PBEsol predicts that Sc$_3$S$_2$ (R-3m, rhombohedral) (remark: without LO-TO splitting) has an ω$_{max}$(Γ) of 346 cm⁻¹.

SevenNet-l3i5 (machine-learned potential) gives V$_2$WTa$_2$ (R-3m, rhombohedral) (remark: without LO-TO splitting) an ω$_{max}$(Γ) of 233 cm⁻¹.

PBEsol predicts that Ti$_2$ZnSn (I4/mmm, tetragonal) (remark: without LO-TO splitting) has an ω$_{max}$(Γ) of 264 cm⁻¹.

r²SCAN predicts that Ti3Pt4 (I4/mmm) (+1.6% uniaxial strain along [100], other dimensions held) (remark: without LO-TO splitting) has an ω$_{max}$(Γ) of 267 cm⁻¹.

N12 predicts that half-Heusler HfRhBi (remark: without LO-TO splitting) has an ω$_{max}$(Γ) of 187 cm⁻¹.

PBEsol gives Y2Sc2InN5 (Immm) (remark: without LO-TO splitting) an ω$_{max}$(Γ) of 602 cm⁻¹.

PBEsol gives TiPtGe (P63/mmc) (remark: without LO-TO splitting) an ω$_{max}$(Γ) of 247 cm⁻¹.

PBEsol gives Mg$_2$Cd$_3$ZnO$_6$ (C2, monoclinic) (remark: without LO-TO splitting) an ω$_{max}$(Γ) of 625 cm⁻¹.

r2SCAN+rVV10 predicts that PbBrI (P2$_1$/m, monoclinic) (remark: without LO-TO splitting) has an ω$_{max}$(Γ) of 122 cm⁻¹.

r²SCAN predicts that HgZn$_3$SeTe$_3$ (Pmm2, orthorhombic) (remark: without LO-TO splitting) has an ω$_{max}$(Γ) of 191 cm⁻¹.

r²SCAN predicts that HfTi5C3 (P31m) (remark: without LO-TO splitting) has an ω$_{max}$(Γ) of 665 cm⁻¹.

PET-OMAD-S (machine-learned potential) predicts that RbAlPH (P63mc) (+1.5% biaxial strain in the (0001) plane) (remark: without LO-TO splitting) has an ω$_{max}$(Γ) of 1646 cm⁻¹.